{"compound": "Ba4PdSeBr2", "space_group": "#10", "method": "r2SCAN+rVV10", "volume [Å³ per atom]": 36.5}
{"compound": "PbC12N4H10Cl2", "space_group": "#2", "method": "r2SCAN+rVV10", "elastic constant (C11) [GPa]": 13.9, "elastic constant (C12) [GPa]": 5.9, "elastic constant (C13) [GPa]": 5.0, "elastic constant (C22) [GPa]": 50.6, "elastic constant (C23) [GPa]": 22.3, "elastic constant (C33) [GPa]": 17.4}
{"compound": "Al2Ge2O7", "space_group": "#12", "method": "DFT (r2SCAN)", "hole mass (at 14° from [10−1]) [m_e]": 1.6, "hole mass (along b) [m_e]": 2.4, "hole mass (at 2° from [101]) [m_e]": 15}
{"compound": "Ca2LaNi4Al2", "space_group": "#12", "method": "DFT (r2SCAN)", "electrons per atom (filled shells, La 5d)": 2.3, "band centre from the Fermi level (filled shells, La 5d) [eV]": -2.41, "electrons per atom (filled shells, La 4f)": 0.2, "band centre from the Fermi level (filled shells, La 4f) [eV]": -1.69, "electrons per atom (filled shells, Ni 3d)": 9.0, "band centre from the Fermi level (filled shells, Ni 3d) [eV]": -1.76}
{"compound": "Na2Pb3Te4", "space_group": "#12", "method": "r2SCAN+rVV10", "distance to the next valence band [eV]": 0.02}
{"compound": "BaMg2F6", "space_group": "#123", "method": "r2SCAN + SOC", "valence spin splitting [meV]": 0.00, "valence spin splitting coefficient α [eV Å]": 0.00, "conduction spin splitting [meV]": 0.00, "conduction spin splitting coefficient α [eV Å]": 0.00}
{"compound": "TiO2", "space_group": "#60", "method": "DFT (r2SCAN)", "electron mass (along b) [m_e]": 0.90, "electron mass (along a) [m_e]": 2.4, "electron mass (along c) [m_e]": 11, "experiment": "TiO2 (anatase, I41/amd): electron mass = 1 m_e (approximate), electron mass = 1 m_e (smallest effective mass, slightly oxygen-deficient)"}
{"compound": "Sr2Pd2Ge3", "space_group": "#63", "method": "DFT (r2SCAN)", "electrons per atom (filled shells, Pd 4d)": 9.4, "band centre from the Fermi level (filled shells, Pd 4d) [eV]": -2.91, "electrons per atom (filled shells, Ge 4s)": 1.5, "band centre from the Fermi level (filled shells, Ge 4s) [eV]": -8.43, "electrons per atom (filled shells, Ge 4p)": 3.2, "band centre from the Fermi level (filled shells, Ge 4p) [eV]": -2.52}
{"compound": "KCl2", "space_group": "C2/m", "method": "r2SCAN + SOC", "valence spin splitting [meV]": 0.00, "valence spin splitting coefficient α [eV Å]": 0.00, "conduction spin splitting [meV]": 0.00, "conduction spin splitting coefficient α [eV Å]": 0.00}
{"compound": "Sr6Au5P", "space_group": "#71", "method": "DFT (r2SCAN)", "formation energy [eV per atom]": -0.85}
{"compound": "Sr4Sn4O11", "space_group": "#6", "method": "DFT (r2SCAN)", "shear modulus [GPa]": 71.8, "Young's modulus [GPa]": 182, "Poisson ratio": 0.27, "density [g/cm³]": 6.25, "hydrostatic bulk modulus [GPa]": 130, "universal anisotropy index": 0.08}
{"compound": "Ca6P3O", "space_group": "#36", "method": "r2SCAN+rVV10", "states at the Fermi level per eV per atom of its element (Ca 3d)": 0.32, "states at the Fermi level per eV per atom of its element (P 3p)": 0.062, "states at the Fermi level per eV per atom of its element (O 2p)": 0.027}